Computed values

Formula  Space group  System  Functional  Remark  Calculated bandgap [eV]
n-butane (C₄H₁₀)  -  -  rVV10  -  6.86
MnW₅ intermetallic  Cmmm, #65  spin-polarized, FM  DFT-r2SCAN  -  0.00
vanadium palladium silicide (VPdSi)  Pnma, #62  -  DFT (LDA)  -  0.00
SrCa3SiGe  P1  -  DFT-r2SCAN  -  0.66
MnIrCoAl intermetallic  P4₂22, #93  -  GAM  -  0.00
As1 Hg1 Sb1  C2/m, #12  -  r²SCAN+D3(BJ)  -  0.00
TlSe-type InGaSe₂  -  biaxially strained by +2.4% in the (001) plane  HSEsol+SOC  doubtful: the gap is so narrow that the bands may be crossed or inverted  0.09
H2 Lu1 O2 S2 Y1  Pm, #6  biaxially strained by -1.2% in the (001) plane  DSH  -  4.35